At the r2SCAN with spin–orbit coupling level, SrMg2MnN4 (strontium magnesium manganese nitride) (#31) shows a magnetocrystalline anisotropy constant of 0.0028 MJ/m³ and a magnetic anisotropy ΔE of 0.0019 meV per magnetic atom.

According to r2SCAN with spin–orbit coupling, Cr2MnSi (chromium manganese silicide) (#71) has a magnetocrystalline anisotropy constant of 0.44 MJ/m³ and a magnetic anisotropy ΔE of 0.062 meV per magnetic atom.

According to r2SCAN with spin–orbit coupling, intermetallic Fe2Ni6Ir (#12) has a magnetocrystalline anisotropy constant of 1.24 MJ/m³, a magnetic anisotropy ΔE of 0.098 meV per magnetic atom, a magnetic anisotropy field HK of 2.5 T, a magnetic hardness parameter of 0.99 and a theoretical maximum energy product of 317 kJ/m³.

At the r2SCAN with spin–orbit coupling level, Y2MnFeSi2 (yttrium manganese iron silicide) (#115) shows a magnetocrystalline anisotropy constant of 0.11 MJ/m³ and a magnetic anisotropy ΔE of 0.038 meV per magnetic atom.

According to r2SCAN with spin–orbit coupling, Ti2FeNiPt2Al2 (P-4m2) has a magnetocrystalline anisotropy constant of -0.14 MJ/m³ and a magnetic anisotropy ΔE of -0.097 meV per magnetic atom.

According to r2SCAN with spin–orbit coupling, intermetallic Mn2Pd2Au (#12) has a magnetocrystalline anisotropy constant of 0.33 MJ/m³ and a magnetic anisotropy ΔE of 0.080 meV per magnetic atom.

At the r2SCAN with spin–orbit coupling level, intermetallic Ta2VMn (#123) shows a magnetocrystalline anisotropy constant of -0.99 MJ/m³ and a magnetic anisotropy ΔE of -0.37 meV per magnetic atom.

At the r2SCAN with spin–orbit coupling level, wilkmanite (trinickel tetraselenide) shows a magnetocrystalline anisotropy constant of 0.91 MJ/m³ and a magnetic anisotropy ΔE of 0.23 meV per magnetic atom.

At the r2SCAN with spin–orbit coupling level, intermetallic V2Co9Al (#123) shows a magnetocrystalline anisotropy constant of 0.22 MJ/m³, a magnetic anisotropy ΔE of 0.017 meV per magnetic atom, a magnetic anisotropy field HK of 0.80 T, a magnetic hardness parameter of 0.75 and a theoretical maximum energy product of 99 kJ/m³.

At the r2SCAN with spin–orbit coupling level, intermetallic Nb2Co2In (#65) shows a magnetocrystalline anisotropy constant of 0.0089 MJ/m³ and a magnetic anisotropy ΔE of 0.0022 meV per magnetic atom.

According to r2SCAN with spin–orbit coupling, intermetallic TiTa14Cr (#65) has a magnetocrystalline anisotropy constant of 0.43 MJ/m³ and a magnetic anisotropy ΔE of 0.76 meV per magnetic atom.

According to r2SCAN with spin–orbit coupling, V5W4Mn (P4/mmm) has a magnetocrystalline anisotropy constant of -0.36 MJ/m³ and a magnetic anisotropy ΔE of -0.11 meV per magnetic atom.

According to r2SCAN with spin–orbit coupling, intermetallic VZn2 (#139) has a magnetocrystalline anisotropy constant of 0.013 MJ/m³ and a magnetic anisotropy ΔE of 0.0034 meV per magnetic atom.

At the r2SCAN with spin–orbit coupling level, Mn2Co4Zn2C (manganese cobalt zinc carbide) (#139) shows a magnetocrystalline anisotropy constant of -0.47 MJ/m³ and a magnetic anisotropy ΔE of -0.049 meV per magnetic atom.

According to r2SCAN with spin–orbit coupling, intermetallic Sc5ZrCo6 (#65) has a magnetocrystalline anisotropy constant of 0.032 MJ/m³ and a magnetic anisotropy ΔE of 0.0062 meV per magnetic atom.

According to r2SCAN with spin–orbit coupling, intermetallic MgFeGa (#129) has a magnetocrystalline anisotropy constant of -0.49 MJ/m³ and a magnetic anisotropy ΔE of -0.15 meV per magnetic atom.